Computed values

harmonic transition-state theory on RPBE//rev-vdW-DF2 run on surface reaction CCHCH2CCCH2CH2CO* + O* ⟶ CCHCHCCCH2CH2CO* + OH* on the Ir(211) slab finished: log10 of the forward rate constant in s⁻¹ (200 °C, per site at unit coverages) = -1.0, log10 of the forward rate constant in s⁻¹ (300 °C, per site at unit coverages) = 1.4, log10 of the forward rate constant in s⁻¹ (400 °C, per site at unit coverages) = 3.1, log10 of the backward rate constant in s⁻¹ (300 °C, per site at unit coverages) = -2.6
harmonic transition-state theory on optB88-vdW//rev-vdW-DF2 run on the reaction SiBr3Cl* → SiBr3* + Cl* on Si-terminated TaSi2(10-12) (remark: the same calculation in rev-vdW-DF2 missed its lab check on barriers; only an estimate, as no saddle converged) finished: log10 of the forward rate constant in s⁻¹ (200 °C) = 5.3, log10 of the forward rate constant in s⁻¹ (300 °C) = 6.5, log10 of the forward rate constant in s⁻¹ (400 °C) = 7.4, log10 of the backward rate constant in s⁻¹ (300 °C, per site at unit coverages) = -3.3, log10 of the reaction probability per collision from the gas (300 °C) = -5.3
harmonic transition-state theory on optB88-vdW//rev-vdW-DF2 run on dissociation of adsorbed PF3 into adsorbed PF2 and F on Rh(111) (remark: the same calculation in rev-vdW-DF2 missed its lab check on barriers) finished: log10 of the forward rate constant in s⁻¹ (200 °C) = 2.2, log10 of the forward rate constant in s⁻¹ (300 °C) = 4.1, log10 of the forward rate constant in s⁻¹ (400 °C) = 5.4, log10 of the backward rate constant in s⁻¹ (300 °C, per site at unit coverages) = 7.6, log10 of the reaction probability per collision from the gas (300 °C) = 0.0
harmonic transition-state theory on rev-vdW-DF2 run on the reaction MoI4* + SiI3* → MoI3* + SiI4* on Si-terminated tetragonal MoSi2(112) (remark: this method missed its lab check on barriers; close to its periodic image, so may depend on the cell's size; only an estimate, as no saddle converged) finished: log10 of the forward rate constant in s⁻¹ (200 °C, per site at unit coverages) = 7.5, log10 of the forward rate constant in s⁻¹ (300 °C, per site at unit coverages) = 8.5, log10 of the forward rate constant in s⁻¹ (400 °C, per site at unit coverages) = 9.2
harmonic transition-state theory on RPBE//rev-vdW-DF2 run on reaction HBr* → Br* + H* on Si-terminated C54-TiSi2(111) precovered with 18.4 Si per nm², surface cell area 1.36 nm² (remark: the surface itself rearranges; the layer rearranges into a lower form than its reference; an adsorbed state may be short-lived; the layer is metastable; a lower path, on which other bonds change too, may exist) finished: log10 of the forward rate constant in s⁻¹ (200 °C) = 8.6, log10 of the forward rate constant in s⁻¹ (300 °C) = 9.2, log10 of the forward rate constant in s⁻¹ (400 °C) = 9.6, log10 of the backward rate constant in s⁻¹ (300 °C, per site at unit coverages) = -5.9
harmonic transition-state theory on optB88-vdW//rev-vdW-DF2 run on CHCHC* dissociation into CHC* and CH* on Mo(110) (remark: the same calculation in rev-vdW-DF2 missed its lab check on barriers) finished: log10 of the forward rate constant in s⁻¹ (200 °C) = 9.1, log10 of the forward rate constant in s⁻¹ (300 °C) = 9.7, log10 of the forward rate constant in s⁻¹ (400 °C) = 10.2, log10 of the backward rate constant in s⁻¹ (300 °C, per site at unit coverages) = 1.1
harmonic transition-state theory on rev-vdW-DF2 run on the reaction Al(CH3CH(CH2)CH3)2(Cp)* → Al(CH3CH(CH2)CH3)2* + (Cp)* on Al-terminated θ-CuAl2(001) (remark: this method missed its lab check on barriers; an earlier saddle may be higher; no saddle was found on the path) finished: log10 of the forward rate constant in s⁻¹ (200 °C) = 12.6, log10 of the forward rate constant in s⁻¹ (300 °C) = 12.8, log10 of the forward rate constant in s⁻¹ (400 °C) = 12.9, log10 of the backward rate constant in s⁻¹ (300 °C, per site at unit coverages) = 8.3, log10 of the reaction probability per collision from the gas (300 °C) = 0.0
harmonic transition-state theory on optB88-vdW//rev-vdW-DF2 run on dissociation of adsorbed CH2CHC into adsorbed CHCHC and H on Ru(0001) (remark: the same calculation in rev-vdW-DF2 missed its lab check on barriers) finished: log10 of the forward rate constant in s⁻¹ (200 °C) = 10.1, log10 of the forward rate constant in s⁻¹ (300 °C) = 10.7, log10 of the forward rate constant in s⁻¹ (400 °C) = 11.0, log10 of the backward rate constant in s⁻¹ (300 °C, per site at unit coverages) = 8.2
harmonic transition-state theory on RPBE//rev-vdW-DF2 run on dissociation of adsorbed CH3CH(CH3)OH into adsorbed CH3C(CH3)OH and H on Cu(111) (remark: the saddle is mainly another motion than the bond's breaking; the reactant is unbound in this method, so this means little) finished: log10 of the forward rate constant in s⁻¹ (200 °C) = -0.5, log10 of the forward rate constant in s⁻¹ (300 °C) = 1.7, log10 of the forward rate constant in s⁻¹ (400 °C) = 3.4
harmonic transition-state theory on RPBE//rev-vdW-DF2 run on formation of surface-bound CHCCHCHCC from adsorbed cyclo[C(CH)CCCHCH] on the Si termination of PtSi(011) (lattice constants b < a < c) finished: log10 of the forward rate constant in s⁻¹ (200 °C) = -11.7, log10 of the forward rate constant in s⁻¹ (300 °C) = -7.2, log10 of the forward rate constant in s⁻¹ (400 °C) = -4.0, log10 of the backward rate constant in s⁻¹ (300 °C) = -6.4
harmonic transition-state theory on r²SCAN+rVV10//rev-vdW-DF2 run on Ni(CH2CHCH2)* dissociation to Ni(CH2CHCH)* and H* on the Al/Ni-terminated NiAl(110) surface at a preadsorbed Al(CH3) coverage of 6.4 nm⁻², surface cell area 0.94 nm² (remark: the same calculation in rev-vdW-DF2 missed its lab check on clean surfaces' barriers; the layer rearranges into a higher form than its reference, and a lower one may exist) finished: log10 of the forward rate constant in s⁻¹ (200 °C) = 2.1, log10 of the forward rate constant in s⁻¹ (300 °C) = 3.9, log10 of the forward rate constant in s⁻¹ (400 °C) = 5.3
harmonic transition-state theory on r²SCAN+rVV10//rev-vdW-DF2 run on reaction Al(CH3)(Cp)* → Al(Cp)* + CH3* on Al-terminated Al3Ti(110) (remark: the same calculation in rev-vdW-DF2 missed its lab check on barriers) finished: log10 of the forward rate constant in s⁻¹ (200 °C) = 11.5, log10 of the forward rate constant in s⁻¹ (300 °C) = 11.7, log10 of the forward rate constant in s⁻¹ (400 °C) = 11.9, log10 of the backward rate constant in s⁻¹ (300 °C, per site at unit coverages) = 10.9